Calculated properties

When H2* → 2 H* on F-precovered Mo(110) (10.7 F/nm²) (simulation cell of 1.12 nm² in the surface plane) is calculated with r2SCAN+rVV10//rev-vdW-DF2 (remark: the same calculation in rev-vdW-DF2 missed its lab check on clean surfaces' barriers; the layer has a lower arrangement that the search missed; any barrier to entering the layer is left out), the transition-state energy relative to the gas-phase reactant is -0.17 eV.